When MgCdHgS3 in P3m1, #156 is calculated with PET-OMat-S (machine-learned potential), the lowest optical phonon frequency at Γ (imaginary shown as negative) is 29.64 cm⁻¹.

When Cs2AuH in R-3m, #166 is calculated with DD-PBE0, the theoretical E_g is 3.52 eV.